r2SCAN, with independent particles gives orthorhombic AuMg<sub>2</sub>Sr (Cmcm) a thin-film extinction coefficient (k) at λ = 193 nm of 1.18, a film refractive index at 193 nm of 0.88 and a thickness needed to block 193 nm light to OD 3 of 96 nm.

r2SCAN with the gap of G0W0 from r2SCAN, with independent particles predicts that α-sodium monouranate (gap: G0W0, wavelength: 193, period: 100, width: 30, height: 150) has a thin-film extinction coefficient (k) at λ = 193 nm of 0.32.

r2SCAN+rVV10, with independent particles gives InTe (Pm-3m) a thin-film extinction coefficient (k) at λ = 193 nm of 2.18 and a film refractive index at 193 nm of 0.97.

r2SCAN, with independent particles gives cubic Co<sub>24</sub>Fe<sub>5</sub> (I-43m) a thin-film extinction coefficient (k) at λ = 193 nm of 1.48, a film refractive index at 193 nm of 1.10 and a thickness needed to block 193 nm light to OD 3 of 75 nm.

r2SCAN, with independent particles gives trigonal Bi<sub>4</sub>Mg<sub>5</sub>Dy (P-3m1) a thin-film extinction coefficient (k) at λ = 193 nm of 2.14 and a film refractive index at 193 nm of 0.76.

r2SCAN with the gap of HSE06, with independent particles gives CaB2C2 (I4/mcm) a thin-film extinction coefficient (k) at λ = 193 nm of 0.65 and a film refractive index at 193 nm of 2.19.

r2SCAN, with independent particles predicts that ErMn6Ge6 (P6/mmm) has a thin-film extinction coefficient (k) at λ = 193 nm of 2.53, a film refractive index at 193 nm of 1.71 and a thickness needed to block 193 nm light to OD 3 of 42 nm.

r2SCAN, with independent particles predicts that CoNi7 (Fm-3m) has a thin-film extinction coefficient (k) at λ = 193 nm of 2.09 and a film refractive index at 193 nm of 1.49.